Calculated properties

Q: What does HISS give for O on Sb's site in zinc-blende GaSb (space group F-43m) (net spin 0 μB at charge +1 and 1 μB at charge 0) (remark: one charge is never the lowest (negative U); such values missed their lab check)?
A: The full width at half maximum of the emission band at 0 K for electron capture at charge +1 is 0.05 eV and the emission FWHM at 0 K for hole capture in charge state 0 is 0.16 eV.

Q: What does r2SCAN give for the H interstitial neighboring a Si monovacancy in beta-Si3N4 (space group #176) (spin-polarized, total moment 0 μB at charge state -1 and 1 μB at charge state -2, not the lowest-energy structure but a metastable one at charge state -1) (remark: a lower electronic state was found; one charge is never the lowest (negative U); such values missed their lab check)?
A: The full width at half maximum of the emission band at 0 K for electron capture at charge -1 is 0.41 eV.

Task: estimate the HISS result for C on Al's site in alpha-Al2O3 (space group R-3c) (net spin 2 μB at charge +3 and 1 μB at charge +2) (remark: such values missed their lab check).
Answer: full width at half maximum of the emission band at 0 K for electron capture at charge +3 0.79 eV

Task: estimate the DD-r2SCAN result for Si incorporated on the Hf sublattice in HfO2 (space group #29) (net magnetization 1 μB (q = -1), 0 μB (q = -2)) (remark: such values missed their lab check).
Answer: emission FWHM at 0 K for hole capture in charge state -2 0.62 eV

Task: estimate the r2SCAN result for Rh incorporated on the Ga sublattice in GaP (spin-polarized, total moment 2 μB at charge state 0 and 3 μB at charge state -1, not the lowest-energy structure but a metastable one at charge state 0) (remark: such values missed their lab check).
Answer: full width at half maximum of the emission band at 0 K for electron capture at charge 0 0.14 eV and emission FWHM at 0 K for hole capture in charge state -1 0.13 eV

Q: What does r2SCAN give for Mo incorporated on the Ga sublattice in monoclinic Ga2O3 (Ga site type: 6 × O at mean 2.00 Å, spin polarization 0 μB at q = +3 and 1 μB at q = +2, metastable minimum used for q = +3) (remark: such values missed their lab check)?
A: The full width at half maximum of the emission band at 0 K for electron capture at charge +3 is 0.52 eV.

Q: What does r2SCAN give for Mg on Si's site next to interstitial Li in alpha-quartz SiO2 (space group P3221) (net spin 1 μB at charge 0 and 0 μB at charge -1) (remark: such values missed their lab check)?
A: The full width at half maximum of the emission band at 0 K for electron capture at charge 0 is 0.56 eV.

Q: What does DD-r2SCAN give for Rh incorporated on the Si sublattice in 3C-SiC (net magnetization 1 μB (q = 0), 2 μB (q = -1)) (remark: such values missed their lab check)?
A: The emission FWHM at 0 K for hole capture in charge state -1 is 0.35 eV.